First-principles data

| Crystal | Space group | System | Theory | Remark | Result |
|---|---|---|---|---|---|
| wurtzite GaN | P63mc | Ge on Ga's site next to interstitial F, charge +1, spin 1/2, about C1 symmetry, nucleus: N with 4 Ga at 1.94 to 1.97 Å, 2.74 Å from the atom with the most spin | DD-PBE0 on HSE06 geometries | this charge is never the stable one | ¹⁴N Fermi contact hyperfine constant 13.7 MHz; ¹⁴N dipolar HFCC A_dip (A∥ = A_iso + 2A_dip) 4.38 MHz; ¹⁴N NQCC 0.22 MHz; N↑ − N↓ in the atom's Voronoi cell 0.080 electrons |
| 2H-aluminum nitride | - | beryllium dopant on an aluminum site next to a zinc dopant on an aluminum site (Be_Al–Zn_Al), charge -1, spin 1/2, about Cs symmetry, nucleus: N with 1 Be at 1.81 Å, 2 Al at 1.90 Å and 1 Zn at 2.24 Å, with the most spin | r2SCAN on HSE06 geometries | in a test radical the isotropic part was over 25% off the all-electron value | ¹⁴N Fermi contact hyperfine constant 35.5 MHz; ¹⁴N dipolar HFCC A_dip (A∥ = A_iso + 2A_dip) 28.8 MHz |